Computed values

crystal	space group	system	functional	remark	result
AlB2N3	Cm	+1% uniaxial strain along [001]	HSE06@PBE	-	theoretical smallest direct gap 4.712 eV
LaSi2TaO8	I-4m2	-	SevenNet-0+D3(BJ) (machine-learned potential)	-	elastic tensor component C44 49.69 GPa
tetragonal ordered ZnS₀.₅Te₀.₅	P4̄m2, no. 115	-0.75% biaxial strain in the (110) plane	Stillinger-Weber (force field)	-	atomic volume 24.1 Å³ per atom
HfSnSi2O8	Immm	-	DFT-r2SCAN	-	conduction-band effective mass 0.37 m₀
tetragonal KMgYN₂	P4̄m2, no. 115	at 3 GPa	MACE-MPA-0 (machine-learned potential)	-	atomic volume 19.9 Å³ per atom
Fe8Co7Ni	P4/mmm	at 9 GPa	LDA (VWN)	-	average DOS within approximately ±0.4 eV of the Fermi level 0.962 states/eV per atom; spin polarization ratio near the Fermi energy -56.38 %; highest spin moment of any atom 2.686 Bohr magnetons
GeSi5	C2/m	-	SCAN	-	theoretical energy gap 0.53 eV
PtZrSSe₃	-	two-dimensional structure, -0.75% biaxial strain in its plane	HSE06@PBE	doubtful	EA 4.58 eV